Simulation summary

MgZnO2 (space group Cm) (Cm order with 50% unlike pairs) was studied in LDA (remark: doubtful: it includes the strain energy of another functional's geometry), where its total energy minus that of the Cm configuration in which 56% of pairs are unlike equals 0.969 meV atom⁻¹.

Within r2SCAN, ordered Ga0.5Al0.5Sb (space group #8) is found to have a total energy minus that of the Cm configuration in which 56% of pairs are unlike of -0.220 meV atom⁻¹.

ordered In0.5Ga0.5As (space group #8) (Cm ordered phase, 39% dissimilar pairs) was studied in PBEsol+D3(BJ) (remark: doubtful: it includes the strain energy of another functional's geometry), where its total energy minus that of the Cm configuration in which 56% of pairs are unlike equals 3.922 meV atom⁻¹.